When CBr₃F₃Ge (C2/m) (under an applied pressure of 3 GPa) is calculated with r2SCAN+rVV10, the theoretical band gap is 3.63 eV.
When zinc blende cadmium(II) selenide (F4̄3m) ((110) plane strained biaxially by +0.8%) is calculated with bond-order (force field), the strain energy is 0.999 meV atom⁻¹ and the mean in-plane stress (negative in compression) is 0.679 GPa.
When Pt₃TeSSe₄ (P3m1) is calculated with r2SCAN+D3(BJ), the cell parameter a is 3.755 Å, the unit-cell edge length c is 15.56 Å, the ρ_calc is 9.268 g/cm^3 and the nearest-neighbor distance averaged over all atoms is 2.519 Å.
We ran optB86b-vdW on SnFeSi₂ (Cmcm) (remark: doubtful: it includes the strain energy of another functional's geometry) and found that its formation energy from the elements is -0.03 eV atom⁻¹.
When Hf₄BC₃ (Pm3̄m) (uniaxially strained by +2.4% along [111]) is calculated with PET-MAD-S 1.6 (machine-learned potential), the strain energy is 7.720 meV atom⁻¹ and the tension-positive uniaxial stress is 8.192 GPa.
When GaMg₃N₃ (P6₃/mmc) is calculated with DFT-PBEsol, the theoretical band gap is 0.27 eV.
When TiPtGa (P63/mmc) is calculated with MS-B86bl, the theoretical band gap is 0.00 eV.
We ran DFT-PBEsol on cesium hexafluorostannate(IV) (Fm3̄m) (with the lattice vectors of Cs₂GeF₆) and found that its lowest optical phonon frequency at Γ (imaginary shown as negative) is 64.38 cm^-1, its one-third of the trace of the high-frequency dielectric tensor is 2.218, its polarization-averaged long-wavelength refractive index is 1.489 and its extraordinary minus ordinary refractive index is 0.000.
When Fe3PtCo4 (P4/mmm) is calculated with DFT-PBEsol, the DOS near EF (about ±0.2 eV) is 0.741 states/eV per atom, the spin polarization near the Fermi level is -58.62 % and the largest atomic spin magnetic moment is 2.744 μ_B.
When BiLuLa₃Sb₃ (Amm2) is calculated with DFT-r2SCAN, the formation energy from the elements is -1.38 eV atom⁻¹.
We ran DFT-HSE06 on InCr₂MoB₄ (Pmmm) and found that its DOS near EF (about ±0.2 eV) is 0.355 states/eV per atom.
When Ga₃Y₅N₈ (C222) is calculated with DD-RSH-CAM, the theoretical band gap is 2.07 eV.